DFT results

We ran B3LYP-D4/C-PCM on the third transition state in the aqueous cleavage of the Si-Si bond of SiHF2-SiH3 (a cluster model of silicon) by water (helped by NH3) (3 further explicit waters, etchant at 1 mol/L, associative path; at this point: 2 H transfers) and found that its length of the Si–Si bond to the leaving group is 4.358 angstrom and its abs(ν_imag) is 1177 cm-1. When an O atom (bonded to O and 2 Zr of the surface) of adsorbed atomic O on clean monoclinic ZrO2(-111) slab (coverage 0.75 per nm²) is calculated with r²SCAN+rVV10, the O–O(surface) bond distance is 1.48 angstrom, the d_min(O_ads–Zr_surf) is 2.21 angstrom, the maximum O–Zr bond distance to the substrate is 2.29 angstrom and the vertical distance above the highest heavy atom of the adsorbate-free surface is 0.3 angstrom. When a substitutional rhenium impurity at the indium site (Re_In) in ordered In0.125Al0.875N in Cm (an ordered alloy) is calculated with r2SCAN (remark: this charge state isn't settled), the rhenium Bader net charge at a total defect charge of -1 is 0.88 e. When GaN in F-43m (in shear on (111) along [1-10], other stresses relaxed) is calculated with RPBE, the shear force per unit deformed area at 21% shear strain is 12.4 GPa, the shear force per unit deformed area at 24.5% shear strain is 13.7 GPa, the shear force per unit deformed area at 28% shear strain is 14.8 GPa, the shear force per unit deformed area at 31.5% shear strain is 15.7 GPa, the shear force per unit deformed area at 35% shear strain is 16.3 GPa and the shear force per unit deformed area at 37% shear strain is 16.4 GPa. When the aqueous oxidation of the Si-Si bond of SiF3-SiH2BH3⁻ (a cluster model of boron-doped silicon) by HO2⁻ (3 further explicit waters, etchant at 1 mol/L, multistep oxidation) is calculated with r²SCAN-D4/SMD//B3LYP-D4 (remark: this method missed its lab check; no saddle was found, so a constrained structure stands in for it; continuum solvation is poor at so high a charge), the ΔG_TS1 relative to the sum of the isolated reactants (Si–O bond making, T = 25 °C) is 25.5 kJ/mol. When the reaction Ge-Se + H2 → Ge-H + H-Se of one molecule with one Ge-Se bond in GeSe (amorphous) (at one 2.4 Å bond picked for a low product, with the attacked Ge bonded to 4 Se, and the leaving Se to 2 Ge at an angle of 94° to the bond) is calculated with transition-state theory on r²SCAN+rVV10 (remark: not checked against measurements; a learned potential made the glass; no tunnelling or back reaction), the common logarithm of the preexponential factor A in s⁻¹ (T = 25 °C, zero-point contribution included) is 13.0, the log10 of the rate constant in s⁻¹ from the pre-reaction complex at 400 °C is 0.2, the decadic logarithm of the rate in s⁻¹, normalised per bond, with the dissolved molecules in equilibrium with 1 bar of gas at 400 °C is -6.2, the common logarithm of the preexponential factor A in s⁻¹ (T = 400 °C, zero-point contribution included) is 12.1, the log10 of the rate constant in s⁻¹ from the pre-reaction complex at 900 °C is 5.0 and the decadic logarithm of the rate in s⁻¹, normalised per bond, with the dissolved molecules in equilibrium with 1 bar of gas at 900 °C is -0.5. We ran HSE06 (partly with r²SCAN force constants) + T-matrix and Boltzmann transport on a substitutional chromium impurity at the gallium site (Cr_Ga) in GaInZnO4 in R3m (ordered model, charge +1, 2 unpaired electrons, no free-carrier scattering, 1e20 defects/cm³) (remark: the same calculation in r2SCAN missed its lab check on dopants that give free carriers; leaves out scattering by the defect's spin or reorientation; the real, disordered material conducts heat much less well) and found that its mean inverse phonon lifetime at 1.5 THz from the defect mass difference alone is 0.032 ns⁻¹. When a free-standing (10-10) film of 6 cation layers cut from wurtzite (P63mc) GaN (2×1 cell, bare, doped with 1 In for Ga per 33 Å² cell, dopants in the second cation layer) is calculated with one-shot HSE06 on r²SCAN+rVV10 orbitals and geometries (remark: not checked against measurements; the k-mesh can miss a band edge), the depth of the valence band maximum below the vacuum level of the face near the dopants is 6.30 eV, the VBM depth below the far-side vacuum level is 6.48 eV, the E_vac − E_CBM at the surface near the dopants is 3.62 eV, the electron affinity χ on the far side of the film is 3.80 eV and the computed electronic band gap (counting any surface states) is 2.68 eV. We ran HSE06 on a silicon-on-nitrogen antisite paired with a silicon-on-nitrogen antisite (Si_N–Si_N) in beta-Si3N4 (charge +1, spin 1/2, on the N site with 3 Si at a mean 1.73 Å and the N site with 3 Si at a mean 1.73 Å, about C3 symmetry, nucleus: Si with 4 Si at 2.20 to 2.43 Å, part of the defect, 2.43 Å from the atom with the most spin) (remark: this charge is never the stable one) and found that its net unpaired spin inside the atomic Voronoi polyhedron is 0.317 electrons, its site-projected net spin of s character (PAW sphere) is 0.009 electrons, its PAW-sphere p spin population of the atom is 0.132 electrons and its Nd↑ − Nd↓ in the atom's PAW sphere is 0.008 electrons. We ran LDA + Landauer transport on Mn at the Σ11 (332)[1-10] symmetric tilt grain boundary in bcc Mo (substituting for Mo, 1.07 solute atoms per nm²) (remark: the same calculation in r2SCAN missed its lab check on pure metals' clean boundaries; what a magnetic solute adds depends strongly on the functional; the functionals differ on the solute's moment; may not be converged; its magnetic state is unsure) and found that its spin-resolved specific resistance (spin up) is 1.68 fΩ m² and its spin-down resistance-area product is 1.68 fΩ m². When an O atom (bonded to 2 Ga and 1 Zn at 1.80 to 2.07 Å) in amorphous oxide of Ga and Zn in the atomic ratio 5:1 (defect-free, quenched sample 4) is calculated with r²SCAN with semicore states (remark: such values missed their lab check; a learned potential made the glass), the ¹⁷O C_Q is -4.05 MHz. When Si–As bond cleavage in SiF3–AsH2 (cluster model of As-doped Si) by aqueous OH⁻ (3 further explicit waters, etchant at 1 mol/L, associative path) is calculated with r²SCAN-D4/SMD//B3LYP-D4 (remark: this method missed its lab check; no saddle was found, so a constrained structure stands in for it), the free energy of TS1 (Si–O formation with H transfer) relative to the isolated reactants at 25 °C is 39.0 kJ/mol. We ran ωB97M-V/SMD//B3LYP-D4 on the second transition state in the aqueous cleavage of the Si-N bond of Si(OSi(OH)3)(OH)2-NHSiH3 (a cluster model of nitride with silica on it) by H2F3⁻ (3 further explicit waters, etchant at 1 mol/L, associative path; at this point: Si-N breaks) and found that its bond order (Wiberg) of the Si–N linkage to the departing fragment is 0.18, its IAO charge on the central Si atom is 1.95 e and its leaving-nitrogen IAO charge is -0.98 e. We ran HSE06 + one-dimensional multiphonon theory on a substitutional nickel impurity at the aluminum site (Ni_Al) in rhombohedral AlLaO3 (net spin 0 μB at charge +1 and 1 μB at charge 0) (remark: such values missed their lab check badly, and real capture can be far faster) and found that its direct MPE hole capture cross section at 300 K (initial charge 0) is 4.6e-16 cm², its direct MPE hole capture cross section at 150 K (initial charge 0) is 6.7e-16 cm², its direct MPE hole capture cross section at 450 K (initial charge 0) is 3.5e-16 cm², its hole capture coefficient Cp at 300 K by direct multiphonon capture, initial charge state 0 is 3.3e-09 cm³/s and its Ea(σp) near 300 K, q = 0 before capture is -0.02 eV. We ran r2SCAN on a substitutional iron impurity at the aluminum site (Fe_Al) in AlSb in F-43m (charge -1, 4 unpaired electrons) and found that its distance between Fe and its 4 nearest Sb neighbours is 2.63 angstrom and its Fe–Sb stretching force constant for the 4 nearest Sb neighbors is 4.7 eV/Å². We ran HSE06 on Nb on Ge's site in Ge4SeS3 in P-1 (an ordered alloy, on the 2i site with 3 S neighbours at a mean 2.44 Å) (remark: unreliable, as a larger cell changes the relaxation energy greatly) and found that its Franck-Condon shift dFC for capture of an electron by a center of charge +1 is 0.44 eV and its ⟨ħω⟩ (e⁻ capture, initial q = +1) is 19 meV.